Simulation summary

InSb, (100) film, about 14 Å thick, with P for the outermost Sb by PBE+D3(BJ) → density of states within about 0.2 eV of the Fermi level 0.496 states/eV per atom
GaSc3O6 (R-3), Pb substituting for Sc (site 1 of 2), 1 in 12 by AM05 → net spin moment of the cell 0.998 μB, largest spin moment on one atom 0.253 μB